Simulation summary

Formula; System; Theory; Remark; Result
Ni/Si-terminated NiSi(111) with one Ni atom 0.5 Å below the surface replaced by S; b < a < c setting, S relaxes off-site; BEEF-vdW on rescaled rev-vdW-DF2 geometries; "the same calculation in rev-vdW-DF2 missed its lab check on pure metals; metastable, as the impurity lies lower away from the site"; "ΔE_subst with H2S(g) → S + H2(g) as the S source and ferromagnetic Ni(s) as the Ni sink 0.23 eV; solute segregation energy (zero at the corresponding site 4.0 Å deep, negative where this site is more stable) -2.86 eV"
Cu in place of one Si atom in the top plane of the Mo/Si-terminated tetragonal MoSi2(110) surface; -; rev-vdW-DF2; this method missed its lab check on pure metals; energy to replace one silicon atom with copper using the elemental solids as reservoirs 0.48 eV